formula & symmetry & case & method & result & measured \\
\hline
Cs3 Cu1 S4 Ti1 & C2 & temperature: 300 & Boltzmann equation in r²SCAN & orientation-averaged phonon thermal conductivity at room temperature from r²SCAN Boltzmann transport calculations 0.44 W/(m K) & - \\
Pd3 Rb2 Te4 & Fddd & temperature: 300 & Boltzmann equation in r²SCAN & orientation-averaged phonon thermal conductivity at room temperature from r²SCAN Boltzmann transport calculations 0.50 W/(m K) & - \\
pyrite-type PtP₂ & Pa3̄ & temperature: 300, grain: 20 & Boltzmann equation in r²SCAN & orientation-averaged phonon thermal conductivity at room temperature from r²SCAN Boltzmann transport calculations 65.01 W/(m K); 300 K lattice thermal conductivity (LTC) in the lowest-κ direction from r2SCAN Boltzmann transport calculations 65.01 W/(m K); ratio of largest to smallest principal lattice thermal conductivity at room temperature from the phonon Boltzmann equation at the r²SCAN level 1.00; r2SCAN Boltzmann-equation mean phonon linewidth relative to frequency at room temperature 0.1 %; wave-like tunneling fraction of the lattice thermal conductivity at room temperature from the Boltzmann transport equation with r2SCAN 0.0 %; r2SCAN κph at room temperature for a crystallite size of 20 nm 7.7 W/(m K) & thermal conductivity 0.26 W/(cm K), or 26 W/(m K) (polycrystal, 300 K, hot-pressed sample) \\
B2 Na1 O6 Ta1 & R3̄ & temperature: 300 & Boltzmann equation in r²SCAN & orientation-averaged phonon thermal conductivity at room temperature from r²SCAN Boltzmann transport calculations 6.27 W/(m K); minimum over directions of the r2SCAN lattice thermal conductivity (LTC) at room temperature 2.18 W/(m K); r2SCAN anisotropy ratio (max/min) of the lattice thermal conductivity κL at room temperature 3.8; mean relative phonon linewidth at room temperature (r2SCAN) 2.3 %; wave-like tunneling fraction of the lattice thermal conductivity at room temperature from the Boltzmann transport equation with r2SCAN 4 % & - \\
La2 O4 Te1 Th1 & P4/nmm & temperature: 300 & Boltzmann equation in r²SCAN & orientation-averaged phonon thermal conductivity at room temperature from r²SCAN Boltzmann transport calculations 6.09 W/(m K); wave-like tunneling fraction of the lattice thermal conductivity at room temperature from the Boltzmann transport equation with r2SCAN 4 % & - \\
Cl2 Nb1 O1 & C2 & temperature: 300 & Boltzmann equation in r²SCAN+D4 & orientation-averaged phonon thermal conductivity at room temperature from r²SCAN Boltzmann transport calculations 8.41 W/(m K) & - \\
Cl1 La1 N2 Th1 & P3m1 & temperature: 300 & Boltzmann equation in r²SCAN & orientation-averaged phonon thermal conductivity at room temperature from r²SCAN Boltzmann transport calculations 7.23 W/(m K) & - \\
RbKSe3 & Cmc21 & temperature: 300 & Boltzmann equation in r²SCAN & orientation-averaged phonon thermal conductivity at room temperature from r²SCAN Boltzmann transport calculations 0.54 W/(m K) & - \\